Q: What does PBE+D3(BJ) give for ordered Mg0.5Zn0.5Te (P3m1) (-1% (0001) biaxial strain)?
A: The calculated energy gap is 1.4 eV.

Task: estimate the LDA result for 3R-WS2 (+2% (10-10) biaxial strain).
Answer: calculated minimum direct band gap 1.791 eV
When unstrained WS2 (3R, R3m) is measured, the smallest direct gap is 2.06 eV (77 K, A exciton transition energy, exciton binding not added).

Task: estimate the GFN1-xTB (tight binding) result for SnSi5 (P3m1) (using the GeSi5 cell parameters).
Answer: B0 100 GPa

Task: estimate the GGA-PBE result for α-Zr (P63/mmc) ([0001], [1-100] shear strain component = +2.25%).
Answer: lowest zone-center optical phonon frequency (negative if imaginary) 76.36 cm-1